Simulation summary

Compound	Symmetry	Case	Functional	Remark	Result	lab value
rhombohedral MgInAlO4	No. 160	+1% uniaxial strain along [1-100]	GGA-PBE	-	average Poisson strain -0.318 %	-
orthorhombic TaWMo	No. 42	-3% uniaxial strain along [100]	GGA-PBE	-	a 3.115 angstrom; unit cell dimension b 4.636 angstrom; lattice parameter c 13.66 angstrom; volumetric mass density 15.51 g/cm³; mean distance to the closest neighbouring atom 2.728 angstrom; minimum first-shell coordination distance d_min of Mo 2.702 angstrom	-
MnFePt4Al2	R-3m	-	PET-OMat-S (machine-learned potential)	-	V/N 14.7 Å^3/atom	-
monoclinic sodium bismuthate	No. 12	-	LAK	doubtful	harmonic average of the effective mass of holes over crystal directions 4.276 m0	-
monoclinic Ga5AlSb6	No. 8	-	GGA-PBE	-	volumetric mass density 5.091 g/cm³; mean distance to the closest neighbouring atom 2.688 angstrom; a 16.32 angstrom; unit cell dimension b 4.387 angstrom; lattice parameter c 10.48 angstrom; conventional-cell β 105.9 °	-
rhombohedral TaNb5N6	No. 155	at 9 GPa	GGA-PBE	-	a 5.075 angstrom; lattice parameter c 17.17 angstrom; volumetric mass density 9.489 g/cm³; mean distance to the closest neighbouring atom 2.209 angstrom; minimum first-shell coordination distance d_min of Nb 2.212 angstrom; d_max from Nb to its first coordination shell 2.222 angstrom	-
cubic aluminum antimonide	No. 216	-	WC	-	computed Eg^dir 1.182 eV	smallest direct gap = 2.22 eV (single crystal, 300 K, p-type, electroreflectance)
cubic niobium phosphide	No. 216	-	WC	-	density of states N(E) averaged over approximately EF ± 0.2 eV 1.042 states/eV per atom; ⟨vF⟩ 2.922 10⁵ m/s; ΔE relative to I41md 1053 meV per atom	-